DFT results

formula & space group & system & theory & remark & result \\
\hline
CoBiS3 & P4mm & -1% uniaxial strain along [001] & PET-OMat-S (machine-learned potential) & doubtful: it relaxed to a cell whose proportions differ from the given one's by over 8% & strain energy E_s 0.187 meV atom⁻¹; uniaxial normal stress (compression negative) -0.329 GPa \\
ZnTe & F-43m & +3% uniaxial strain along [110], other dimensions held & r²SCAN & - & strain energy E_s 6.768 meV atom⁻¹; uniaxial normal stress (compression negative) 2.495 GPa \\
CuPt-ordered In0.5Al0.5P & R3m & -3.6% biaxial strain in the (0001) plane, other dimensions held & PET-MAD-S 1.6 (machine-learned potential) & - & strain energy E_s 35.02 meV atom⁻¹; mean biaxial stress (tension positive) -7.318 GPa \\
TiSi2O6 & C2 & -3% biaxial strain in the (001) plane, other dimensions held & rigid-ion Morse (force field) & - & strain energy E_s 5.851 meV atom⁻¹; mean biaxial stress (tension positive) -2.318 GPa \\
cotunnite-type barium chloride & - & +1.5% biaxial strain in the (100) plane, other dimensions held & GGA-PBEsol & - & strain energy E_s 2.739 meV atom⁻¹; mean biaxial stress (tension positive) 1.036 GPa \\
RhSr2O2S2 & Imm2 & +3% biaxial strain in the (001) plane & MACE-MPA-0 (machine-learned potential) & doubtful: it relaxed to a cell whose proportions differ from the given one's by over 8% & strain energy E_s 9.936 meV atom⁻¹; mean biaxial stress (tension positive) 2.741 GPa \\
AlPt3Na & P6/mmm & +1% uniaxial strain along [0001] & GGA-PBE & - & strain energy E_s 0.793 meV atom⁻¹; uniaxial normal stress (compression negative) 1.528 GPa \\
ordered Ta0.5Nb0.5N & Imm2 & -3% biaxial strain in the (100) plane, other dimensions held & PET-OMAD-S (machine-learned potential) & - & strain energy E_s 50.62 meV atom⁻¹; mean biaxial stress (tension positive) -27.43 GPa \\
VYS6 & - & sheet, +2.4% biaxial strain in its plane & SevenNet-0 (machine-learned potential) & - & strain energy E_s 4.276 meV atom⁻¹; average in-plane stress σ_2D (+ tensile, − compressive) 1.112 N/m \\
ordered PdGe0.5Si0.5 & Pmn21 & +0.75% biaxial strain in the (001) plane & MACE-MPA-0 (machine-learned potential) & - & strain energy E_s 0.845 meV atom⁻¹; mean biaxial stress (tension positive) 1.148 GPa \\
ordered Zr0.25Ti0.75O2 & P-4m2 & +1.5% uniaxial strain along [110] & PET-OMat-S (machine-learned potential) & - & strain energy E_s 1.248 meV atom⁻¹; uniaxial normal stress (compression negative) 2.159 GPa \\
NiFe & R-3m & -2% uniaxial strain along [11-20] & MEAM (force field) & - & strain energy E_s 3.204 meV atom⁻¹; uniaxial normal stress (compression negative) -4.668 GPa \\
SnTi2Pb3O9 & Cm & -1% uniaxial strain along [001] & GGA-PBE & - & strain energy E_s 0.469 meV atom⁻¹; uniaxial normal stress (compression negative) -0.804 GPa \\
ordered In0.25Al0.75As & Amm2 & -1.5% biaxial strain in the (010) plane & SevenNet-l3i5+D3(BJ) (machine-learned potential) & - & strain energy E_s 3.911 meV atom⁻¹; mean biaxial stress (tension positive) -1.720 GPa \\
titania-II & - & +1% biaxial strain in the (010) plane, other dimensions held & PET-MAD-S 1.6+D3(BJ) (machine-learned potential) & - & strain energy E_s 3.238 meV atom⁻¹; mean biaxial stress (tension positive) 5.023 GPa \\
D022 Pd3V & - & +1.2% biaxial strain in the (001) plane & PET-OMat-S (machine-learned potential) & - & strain energy E_s 2.765 meV atom⁻¹; mean biaxial stress (tension positive) 2.418 GPa \\